| Formula | Theory | Remark | Result |
|---|---|---|---|
| cubic HfO2(111) with a ZnO(10-10) overlayer | r2SCAN+rVV10 | - | W_sep 1.39 J m⁻²; closest atomic contact across the interface 1.93 angstrom; interface dipole (ID) -0.302 eV |
| GdVO4(110) with a ZnO(10-10) overlayer | r2SCAN+rVV10 | - | W_sep 0.980 J m⁻²; closest atomic contact across the interface 1.98 angstrom; interface dipole (ID) -0.734 eV |
| HfW2(100) with a Li(100) overlayer | r2SCAN+rVV10 | - | W_sep 2.54 J m⁻²; closest atomic contact across the interface 2.76 angstrom; contact potential difference V_CPD -1.07 eV |
| CuScO2(10-10) with a RuAs2(001) overlayer | r2SCAN+rVV10 | - | W_sep 1.10 J m⁻²; closest atomic contact across the interface 1.99 angstrom; interface dipole (ID) 0.572 eV |
| BAs(110) with a rhombohedral Ga2O3(01-12) overlayer | r2SCAN+rVV10 | - | W_sep 2.01 J m⁻²; closest atomic contact across the interface 1.43 angstrom; interface dipole (ID) -1.48 eV |
| WSi2(001) with a ZrTe(11-20) overlayer, coincidence cell 4 | r2SCAN+rVV10 | - | W_sep 2.26 J m⁻²; closest atomic contact across the interface 2.51 angstrom; contact potential difference V_CPD -0.942 eV |
| Pbam PbZrO3(001) on Fd-3m Ge(100), fit 2 | r2SCAN+rVV10 | - | W_sep 1.04 J m⁻²; closest atomic contact across the interface 1.87 angstrom; interface dipole (ID) -0.953 eV |
| SrTiO3(100) with a BaCl2(001) overlayer | r2SCAN+rVV10 | - | W_sep 0.784 J m⁻²; closest atomic contact across the interface 2.45 angstrom; interface dipole (ID) -0.213 eV |
| ZnSiAs2(110) with a MoO3(100) overlayer | r2SCAN+rVV10 | - | W_sep 0.598 J m⁻²; closest atomic contact across the interface 1.68 angstrom; interface dipole (ID) 1.14 eV |
| LiZn(111) with a Ta2C(0001) overlayer, coincidence cell 3 | r2SCAN+rVV10 | - | W_sep 2.86 J m⁻²; closest atomic contact across the interface 2.67 angstrom; contact potential difference V_CPD 2.07 eV |
| CuSe2(010) with a Sn(100) overlayer | r2SCAN+rVV10 | - | W_sep 0.710 J m⁻²; closest atomic contact across the interface 2.76 angstrom; contact potential difference V_CPD -1.15 eV |
| Bi4Te3(10-14) with an Au(111) overlayer | r2SCAN+rVV10 | this method failed a lab check: work of separation | W_sep 1.20 J m⁻² |